Computed values

We ran mTASK on In4PAsSb2 (Pmm2) and found that its hole effective mass mh* harmonically averaged over directions is 0.078 m0. When Al2S2Se (Immm) is calculated with r²SCAN, the formation enthalpy is -1.04 eV/atom. We ran GGA-PBEsol on keutschite (AgCu₂AsS₄) (remark: doubtful) and found that its lattice thermal conductivity parallel to c (300 K) is 1.316 W/mK. When trigonal SrBi₂S₆ (#162) (+1% uniaxial strain parallel to [11̄00]) is calculated with r²SCAN, the E_strain is 0.274 meV per atom and the uniaxial stress σ (positive in tension) is 0.303 GPa. We ran PET-OMat-S (machine-learned potential) on rhombohedral La₂FeSn (#160) (remark: not the ground state) and found that its Voigt–Reuss–Hill shear modulus is 19.93 GPa, its E_VRH is 50.29 GPa, its single-crystal elastic constant C11 is 82.39 GPa, its single-crystal elastic constant C12 is 36.04 GPa, its single-crystal elastic constant C13 is 21.35 GPa and its single-crystal elastic constant C33 is 33.95 GPa. We ran r²SCAN on trigonal BaMgPd₂Al₂ (#164) and found that its min. optical phonon freq. at Γ (imag. as negative) is 45.59 cm-1. When cubic LiRh₂Al (#225) is calculated with r²SCAN, the min. optical phonon freq. at Γ (imag. as negative) is 173.6 cm-1. We ran r2SCAN+SOC on trigonal Pb₄Bi (#164) and found that its theoretical band-gap energy is 0.00 eV. We ran r²SCAN on cubic SiN₂ (#205) (+1% uniaxial strain parallel to [111]) and found that its static k value is 10.8. We ran PET-OMat-S (machine-learned potential) on Pt3Pd3Ag3In2Si (Cmm2) and found that its bulk modulus B0 is 123 GPa. We ran r²SCAN on monoclinic ordered PbGe₀.₅Si₀.₅S₄ (#12) (remark: without LO-TO splitting) and found that its highest optical phonon frequency at Γ is 395 cm-1. We ran PET-MAD-S 1.6 (machine-learned potential) on hexagonal CsNbS₂ (#187) (remark: without LO-TO splitting) and found that its highest optical phonon frequency at Γ is 382 cm-1. When hexagonal ZrAuZn₄ (#191) is calculated with GGA-PBEsol, the min. optical phonon freq. at Γ (imag. as negative) is 67.65 cm-1. We ran MS-B86bl on Ti2InAl3 (Cmmm) (remark: doubtful: it includes the strain energy of another functional's geometry) and found that its formation enthalpy is -0.33 eV/atom. When orthorhombic In₃BiO₇ (#63) is calculated with SevenNet-0 (machine-learned potential), the elastic Debye temperature θD is 352.2 K. We ran HSEsol on rhombohedral ordered Sn₀.₂₅Ge₀.₇₅ (#160) ((0001) biaxial strain, ε = +1.5%) and found that its density of states within about 0.2 eV of the Fermi energy is 0.033 states/eV per atom.